Simulation summary

1. ordered In0.8Ga0.2As (R3m), Se(As) defect (site 3 of 5), 1 out of 20: PBEsol cell parameter a 4.271 Å, length of lattice vector c 52.07 Å, ⟨d_NN⟩ (dopant site, 4-fold coordination) 2.692 Å, ΔV_atom/V_atom 0.948 %
2. Fe3Al (Fm-3m), Sn substituting for Al, 1 in 8: PBEsol cell parameter a 5.692 Å, ⟨d_NN⟩ (dopant site, 8-fold coordination) 2.534 Å, ΔV_atom/V_atom 1.718 %
3. TaW3S6Te2 (P3m1): rev-vdW-DF2 cell parameter a 3.263 Å, length of lattice vector c 25.83 Å
4. LiMg6GaO8 (P4/mmm): PBE cell parameter a 4.233 Å, length of lattice vector c 8.490 Å